A C-vacancy complex (C_Si–V_Si) in Si (total magnetic moment 0 μB for q = 0 and 1 μB for q = -1) was studied in DFT (r2SCAN) (remark: the spin is unsure; may be a broken-symmetry spin state; this method missed its lab check), where its acceptor ionization energy (0/-1) equals 0.42 eV and its (0/-1) level's depth below the conduction band minimum equals 0.36 eV.
Within rev-vdW-DF2, CO on P's site in free-standing monolayer phosphorene (remark: depends on the cell's size; such values missed their lab check) is found to have a (+1/0) level relative to the valence band maximum of -0.25 eV, a donor ionization energy (+1/0) of 1.03 eV and a vacuum-referenced (+1/0) charge transition level of -5.41 eV.
The N vacancy (V_N) in β-Si3N4 (N site in a shell of 3 Si, mean radius 1.73 Å, charge states +2 and +1 with net moments of 1 μB and 0 μB respectively) was studied in hybrid DFT (HSE06) (remark: one charge is never the lowest (negative U)), where its (+2/+1) level relative to the valence band maximum equals 0.06 eV and its (+2/+1) level's depth below the conduction band minimum equals 5.71 eV.
Within rev-vdW-DF2, an adsorbed Cl adatom on a free-standing single puckered layer of GeS (remark: one charge is never the lowest in HSE06 (negative U); its spin or shape changed in this method; such values missed their lab check) is found to have an acceptor ionization energy (0/-1) of 0.59 eV, a (0/-1) level's depth below the conduction band minimum of 1.06 eV and a vacuum-referenced (0/-1) charge transition level of -4.56 eV.
Within r²SCAN with HSE06 band edges + a hydrogenic model with r²SCAN's band mass, Al on Si's site in 3C-SiC (F-43m) (remark: this method missed its lab check) is found to have an acceptor ionization energy (0/-1) of 0.18 eV and a (0/-1) level's depth below the conduction band minimum of 2.05 eV. Experiment gives SiC (3C, F-43m) a defect level above the valence band of 200 meV (for Al, acceptor, approximate value, Hall effect) and a defect level above the valence band of 257 meV (for Al, acceptor, Si site, photoluminescence).
Within hybrid DFT (HSE06), an Al–Li defect pair (Al_Hf–Li_i) in m-HfO2 (lowest-energy structure taken separately for each charge) (remark: not checked against measurements) is found to have a (+1/0) level relative to the valence band maximum of 0.64 eV, a rate of change with pressure of E_T − E_V for the (+1/0) level of -12 meV/GPa and a linear pressure coefficient of E_CBM − ε(+1/0) of 12 meV/GPa.
Within rev-vdW-DF2, a single O2-for-Se substitution in freestanding 1L InSe (remark: one charge is never the lowest in HSE06 (negative U); such values missed their lab check) is found to have an acceptor ionization energy (0/-1) of 2.21 eV, a (0/-1) level's depth below the conduction band minimum of -0.75 eV, a vacuum-referenced (0/-1) charge transition level of -3.95 eV, a (-1/-2) level relative to the valence band maximum of 1.91 eV, a (-1/-2) level's depth below the conduction band minimum of -0.45 eV and a vacuum-referenced (-1/-2) charge transition level of -4.25 eV.
Substitutional Ni on the La site (Ni_La) in A-La2O3 (lowest-energy structure taken separately for each charge) was studied in hybrid DFT (HSE06) (remark: not checked against measurements), where its acceptor ionization energy (0/-1) equals 1.68 eV, its rate of change with pressure of E_T − E_V for the (0/-1) level equals 8 meV/GPa and its linear pressure coefficient of E_CBM − ε(0/-1) equals -2 meV/GPa.
A Fe interstitial (Fe_i) in rhombohedral MoS2 was studied in G₀W₀@r²SCAN + r²SCAN+rVV10 relaxation energies (remark: a lower state may be missing; less sure for a partly filled d or f shell; a charge may not be stable; not converged with the cell's size; not checked against measurements), where its (-1/-2) level relative to the valence band maximum equals 1.38 eV.
Interstitial F in wurtzite GaN (P63mc) (net spin 1 μB at charge 0 and 0 μB at charge -1) was studied in hybrid DFT (HSE06) (remark: one charge is never the lowest (negative U)), where its acceptor ionization energy (0/-1) equals 0.68 eV and its (0/-1) level's depth below the conduction band minimum equals 2.53 eV.
Substitutional Li on the Zr site (Li_Zr) in monoclinic ZrO2 (P21/c, #14) (total magnetic moment 1 μB for q = -2 and 0 μB for q = -3) was studied in hybrid DFT (HSE06) (remark: one charge is never the lowest (negative U)), where its (-2/-3) level relative to the valence band maximum equals 1.32 eV and its (-2/-3) level's depth below the conduction band minimum equals 3.97 eV.
Cl adatom on freestanding monolayer 1T-HfSe2 was studied in dielectric-dependent range-separated hybrid r²SCAN (remark: a shallow level, mostly set by the cell's size; depends on the cell's size; one charge is never the lowest in HSE06 (negative U); such values missed their lab check), where its acceptor ionization energy (0/-1) equals 0.55 eV, its (0/-1) level's depth below the conduction band minimum equals 1.51 eV and its vacuum-referenced (0/-1) charge transition level equals -5.95 eV.
A Li–W defect pair (Li_Zn–W_In) in InGaZnO4 (P2/m, #10) (chemically ordered cations, lowest-energy relaxed structure in each charge state) was studied in hybrid DFT (HSE06) (remark: its two charges lie on unlike sites or axes; not checked against measurements), where its (+2/+1) level relative to the valence band maximum equals 2.36 eV, its rate of change with pressure of E_T − E_V for the (+2/+1) level equals -45 meV/GPa and its linear pressure coefficient of E_CBM − ε(+2/+1) equals 68 meV/GPa.
A Ti interstitial (Ti_i) in AlN was studied in DD-RSH-CAM (remark: a lower state may be missing; less sure for a partly filled d or f shell; this method missed its lab check), where its (+4/+3) level relative to the valence band maximum equals 1.16 eV, its (+4/+3) level's depth below the conduction band minimum equals 5.23 eV, its (+3/+2) level relative to the valence band maximum equals 2.76 eV, its (+3/+2) level's depth below the conduction band minimum equals 3.63 eV, its (+2/+1) level relative to the valence band maximum equals 4.50 eV and its (+2/+1) level's depth below the conduction band minimum equals 1.89 eV.
Within r²SCAN with HSE06 band edges, interstitial Fe in alpha-Ga2O3 (R-3c) (remark: a lower state may be missing; less sure for a partly filled d or f shell; an unsure finite-size correction; the host's gap may be too narrow) is found to have a (+4/+3) level relative to the valence band maximum of 1.21 eV, a (+4/+3) level's depth below the conduction band minimum of 3.43 eV, a (+3/+2) level relative to the valence band maximum of 2.33 eV and a (+3/+2) level's depth below the conduction band minimum of 2.31 eV.
Within rev-vdW-DF2, hydrogen ad-atom on a free-standing GaS sheet one layer thick (remark: the same atoms are lower as another defect; such values missed their lab check) is found to have a (+1/-1) level relative to the valence band maximum of 1.54 eV, a (+1/-1) level's depth below the conduction band minimum of 0.89 eV and a vacuum-referenced (+1/-1) charge transition level of -4.90 eV.
Within G₀W₀@r²SCAN + r²SCAN relaxation energies, substitutional Ru on the Ti site (Ru_Ti) in cubic SrTiO3 (remark: less sure for a partly filled d or f shell; a charge may not be stable; the host's gap is unsure; not converged with the cell's size; not checked against measurements) is found to have a (-1/-2) level relative to the valence band maximum of 2.56 eV.
A Cl interstitial (Cl_i) in ceria (CeO2) (Fm-3m, #225) was studied in G₀W₀@r²SCAN + r²SCAN relaxation energies (remark: a lower state may be missing; r2SCAN misplaces the host's 4f levels; an unsure finite-size correction; the host's gap may be too narrow; not converged with the cell's size; not checked against measurements), where its (+5/+3) level relative to the valence band maximum equals 0.33 eV.
Within rev-vdW-DF2, an adatom of H on free-standing monolayer 1T-SnS2 (remark: such values missed their lab check) is found to have a (+1/0) level relative to the valence band maximum of 1.08 eV, a donor ionization energy (+1/0) of 0.40 eV, a vacuum-referenced (+1/0) charge transition level of -5.86 eV, an acceptor ionization energy (0/-1) of 1.60 eV, a (0/-1) level's depth below the conduction band minimum of -0.12 eV and a vacuum-referenced (0/-1) charge transition level of -5.34 eV.
Substitutional Mo on the In site (Mo_In) in cubic In2O3 (In site in a shell of 6 O, mean radius 2.19 Å, charge states +3 and +2 with net moments of 0 μB and 1 μB respectively) was studied in DD-r²SCAN, where its (+3/+2) level relative to the valence band maximum equals 1.92 eV and its (+3/+2) level's depth below the conduction band minimum equals 1.60 eV.
the O adatom on freestanding monolayer buckled arsenene was studied in r²SCAN+rVV10+SOC (remark: an unsure charge correction; such values missed their lab check), where its (0/-2) level relative to the valence band maximum equals 2.43 eV, its (0/-2) level's depth below the conduction band minimum equals -0.64 eV and its vacuum-referenced (0/-2) charge transition level equals -3.11 eV.
Within r²SCAN with HSE06 band edges, Zn on Y's site in cubic Y2O3 (Ia-3) (on the 24d site with 6 O neighbours at a mean 2.28 Å) (remark: the carriers may be the host's own; a charge may not be stable; the host's gap may be too narrow; the carriers probably lie mostly on the host's atoms; this method missed its lab check) is found to have a (-1/-3) level relative to the valence band maximum of 5.34 eV and a (-1/-3) level's depth below the conduction band minimum of 0.31 eV.
Ag on W's site in 2H-WS2 (P63/mmc) was studied in G₀W₀@r²SCAN + r²SCAN+rVV10 relaxation energies (remark: less sure for a partly filled d or f shell; a lower state may be missing; not converged with the cell's size; not checked against measurements), where its (-1/-2) level relative to the valence band maximum equals 1.17 eV.
Cl on an inner site of N in free-standing monolayer MoSi2N4 was studied in hybrid DFT (HSE06) (remark: such values missed their lab check), where its (+1/0) level relative to the valence band maximum equals 0.84 eV, its donor ionization energy (+1/0) equals 1.44 eV and its vacuum-referenced (+1/0) charge transition level equals -4.96 eV.
Within DD-r²SCAN, Cr at a substitutional site (Cr_Ge) in Ge (total magnetic moment 3 μB for q = -1 and 4 μB for q = -2) (remark: one charge would lose its carrier to a band; this level is far from its measurements) is found to have a (-1/-2) level relative to the valence band maximum of 0.78 eV and a (-1/-2) level's depth below the conduction band minimum of -0.08 eV. In experiments on Ge (Fd-3m), the defect level above the valence band is 0.12 eV (for Cr, double acceptor, second ionization) and the defect level below the conduction band is 0.364 eV (single crystal, for Cr, substitutional, acceptor, 2-/3-, apparent activation energy, DLTS).
Within DFT (r2SCAN), Zr on Si's site in α-quartz SiO2 (P3221) (net spin 0 μB at charge 0 and 1 μB at charge -1) (remark: the same atoms are lower as another defect; this method missed its lab check) is found to have an acceptor ionization energy (0/-1) of 6.54 eV and a (0/-1) level's depth below the conduction band minimum of 0.06 eV.
Within r²SCAN with HSE06 band edges + a hydrogenic model with r²SCAN's band mass, substitutional As on the Si site (As_Si) in β-MoSi2 (P6222, #180) (remark: an unsure finite-size correction; this method missed its lab check) is found to have a (+1/0) level relative to the valence band maximum of 0.54 eV and a donor ionization energy (+1/0) of 0.00 eV.
Within hybrid DFT (HSE06), a Ru interstitial (Ru_i) in ferroelectric LiNbO3 (remark: a lower state may be missing; less sure for a partly filled d or f shell; the host's gap is unsure; the guest may have taken a host atom's site; this method missed its lab check) is found to have a (+2/+1) level relative to the valence band maximum of 4.35 eV, a (+2/+1) level's depth below the conduction band minimum of 0.88 eV, a (+1/0) level relative to the valence band maximum of 4.62 eV and a donor ionization energy (+1/0) of 0.61 eV.
Within r²SCAN+rVV10, Se substituting for Sn in free-standing monolayer 1T-SnSe2 (remark: an unsure charge correction; such values missed their lab check) is found to have a (+2/0) level relative to the valence band maximum of -0.37 eV, a (+2/0) level's depth below the conduction band minimum of 1.48 eV and a vacuum-referenced (+2/0) charge transition level of -6.71 eV.
Within r²SCAN+rVV10 with HSE06 band edges, a Co interstitial (Co_i) in ordered In0.75Al0.25As (P-43m, #215) (alloy with ordered site occupancies) (remark: a lower state may be missing; spin-orbit coupling matters here, and is left out; less sure for a partly filled d or f shell; a charge may not be stable) is found to have a (+2/+1) level relative to the valence band maximum of 0.20 eV and a (+2/+1) level's depth below the conduction band minimum of 0.84 eV.
Within DD-r²SCAN, the Si vacancy (V_Si) in HfSiO4 (I41/amd, #141) (spin-polarized, total moment 1 μB at charge state -1 and 2 μB at charge state -2, not the lowest-energy structure but a metastable one at charge state -1) (remark: may be a broken-symmetry spin state; one charge is never the lowest (negative U); the spin is unsure) is found to have a (-1/-2) level relative to the valence band maximum of 3.14 eV and a (-1/-2) level's depth below the conduction band minimum of 5.44 eV.
Within r²SCAN with HSE06 band edges, substitutional S on the F site (S_F) in alpha-CaF2 (remark: an unsure finite-size correction; the carriers may be the host's own; a charge may not be stable; the host's gap may be too narrow; this method missed its lab check) is found to have a (+5/+3) level relative to the valence band maximum of 1.04 eV and a (+5/+3) level's depth below the conduction band minimum of 8.41 eV.